Calculated properties

With HSE, we obtain for H_i defect in an MIM stack, Mo(110)/a-Al2O3/Mo(110) (1.3 Å from the outermost atomic plane of the electrode at interface 1, 8.9×10¹³ cm⁻²) (remark: one site in one model) a defect-induced gain in Bader electrons of the electrode of -0.32 and a Bader charge of the H atom of -0.49 e.
With GGA-PBEsol, we obtain for Cl replacing O in the W(110)/m-HfO2(010)/W(110) MIM stack (1.9 Å from the outermost atomic plane of the electrode at interface 1, coordinated by 1 Hf and 2 W, 9.4×10¹³ cm⁻²) (remark: one site in one model; includes another atom's leaving its site) a defect-induced gain in Bader electrons of the electrode of 0.26 and a Bader charge of the Cl atom of -0.75 e.
With r²SCAN, we obtain for interstitial H in a stack of amorphous HfO2 between TaN(001) electrodes with 4.8 more O per nm² (1.8 Å from the electrode's outer plane at interface 1, 8.0×10¹³ per cm²) (remark: one site in one model) a defect-induced gain in Bader electrons of the electrode of -0.40, a distance from the H atom to its nearest bonded neighbour, Ta of 1.78 Å and a Bader charge of the H atom of -0.47 e.
With r²SCAN, we obtain for interstitial O in a stack of amorphous HfO2 between Ti3AlC(001) electrodes (1.2 Å from the electrode's outer plane at interface 1, 7.2×10¹³ per cm²) (remark: one site in one model) a defect-induced gain in Bader electrons of the electrode of -1.08, a distance from the O atom to its nearest bonded neighbour, Al of 1.85 Å and a Bader charge of the O atom of -1.50 e.
Calculations on Al on Hf's site in a stack of monoclinic HfO2(010) between TiN(001) electrodes (3.3 Å from the electrode's outer plane at interface 1, in the monoclinic HfO2, at a site bonded to 7 O, 9.4×10¹³ per cm²) with HSE (remark: one site in one model) yield a defect-induced gain in Bader electrons of the electrode of -0.51 and a Bader charge of the Al atom of 2.58 e.
With LAK, we obtain for substitutional F at the O site in an amorphous ZrO2 stack between TiN(001) electrodes (2.0 Å from the outermost atomic plane of the electrode at interface 1, coordinated by 1 Ti and 3 Zr, 8.6×10¹³ cm⁻²) (remark: one site in one model; includes another atom's leaving its site) a defect-induced gain in Bader electrons of the electrode of 0.92 and a Bader charge of the F atom of -0.83 e.
Calculations on Al on Zr's site in a stack of orthorhombic Hf0.5Zr0.5O2 between W(001) electrodes with 6.0 more O per nm² (depth 3.1 Å in the orthorhombic Hf0.5Zr0.5O2 film, measured from the electrode's outer plane at interface 1, site with 7 O nearest neighbors, 7.5×10¹³ cm⁻²) with LAK (remark: one site in one model) yield a defect-induced gain in Bader electrons of the electrode of -0.38 and a Bader charge of the Al atom of 2.59 e.
Calculations on oxygen vacancy in TaN(001)/amorphous Al2O3/TaN(001) capacitor stack with 4.8 nm⁻² of additional oxygen (in a-Al2O3, 9.5 Å from the outermost atomic plane of the electrode at interface 1, coordinated by 2 Al, 8.0×10¹³ cm⁻²) with LAK (remark: one site in one model; unstable Bader basins) yield a defect-induced gain in Bader electrons of the electrode of -0.01.
With LAK, we obtain for Ru on Si's site in a stack of amorphous SiO2 between Ru(0001) electrodes with 1.1 more O per nm² (site 2.1 Å from the electrode's outer plane (interface 1), 4 O neighbours, 10.5×10¹³ /cm²) (remark: one site in one model; includes another atom's leaving its site) a defect-induced gain in Bader electrons of the electrode of -0.94 and a Bader charge of the Ru atom of 0.89 e.
With r²SCAN, we obtain for Cl at the position of one O atom in amorphous HfO2 between Pt(111) electrodes (2.1 Å from the outermost atomic plane of the electrode at interface 1, coordinated by 2 Hf and 1 Pt, 9.9×10¹³ cm⁻²) (remark: one site in one model; includes another atom's leaving its site) a defect-induced gain in Bader electrons of the electrode of 0.41, a distance from the Cl atom to its nearest bonded neighbour, Pt of 2.32 Å and a Bader charge of the Cl atom of -0.57 e.
Calculations on the Al_Si substitution in the Mo(110)/amorphous SiO2/Mo(110) sandwich containing 1.8 extra O per nm² (in a-SiO2, 3.2 Å from the outermost atomic plane of the electrode at interface 1, coordinated by 4 O, 8.9×10¹³ cm⁻²) with r²SCAN (remark: one site in one model) yield a defect-induced gain in Bader electrons of the electrode of -0.35, a distance from the Al atom to its nearest bonded neighbour, O of 1.71 Å and a Bader charge of the Al atom of 2.58 e.
With LAK, we obtain for N on O's site in a stack of orthorhombic Hf0.5Zr0.5O2 between TiN(111) electrodes with 5.6 more O per nm² (4.0 Å from the electrode's outer plane at interface 1, in the orthorhombic Hf0.5Zr0.5O2, at a site bonded to 2 Hf + 1 Zr, 6.3×10¹³ per cm²) (remark: one site in one model) a defect-induced gain in Bader electrons of the electrode of -0.39 and a Bader charge of the N atom of -1.73 e.